Computed values

[DFT (r2SCAN)] Li3BO (R-3m): shear modulus μ = 40 GPa, E = 91 GPa
[Boltzmann equation in PET-OMat, on a structure that the potential relaxed and DFT didn't] CuZnO2 (copper zinc oxide) (I4/mcm), temperature: 300: relative coherence contribution to the lattice thermal conductivity at 300 K (BTE, machine-learned potential) = 2.97 %, relative contribution of four-phonon processes to the scattering of heat-carrying modes at 300 K, from the Boltzmann transport equation with a machine-learned potential = 9.5 %, phonon mean-free-path at a normalised accumulated thermal conductivity of 0.5 at 300 K (Peierls–Boltzmann equation, ML interatomic potential) = 27.2 nm, phonon thermal conductivity along a at 300 K from the BTE with MLIP force constants = 11.44 W/mK, lattice contribution to the thermal conductivity along b at 300 K (Boltzmann transport, ML interatomic potential) = 11.44 W/mK, c-axis κ_lat at 300 K from Boltzmann transport with a machine-learned force field = 12.07 W/mK
[DFT (r2SCAN)] intermetallic Mn3Co (Immm): shear modulus μ = 68 GPa, E = 170 GPa
[DFT (r2SCAN)] LuCuTe2 (P3m1): heat of formation = -1.0 eV/atom